First-principles data

formula; symmetry; system; method; V/N [Å³/atom]
Pt2SrTa2; I4/mmm; -; r²SCAN; 22.1
NbPd2; Immm; (100) biaxial strain, ε = -3%; GGA-PBEsol; 14.9